Computed values

compound & space group & experiment & theory & calculated energy gap [eV] \\
\hline
silver(I) selenide & I4$_1$32 & Ag2Se (β): band gap = 0.07 eV & DFT (r2SCAN) & 0.15 \\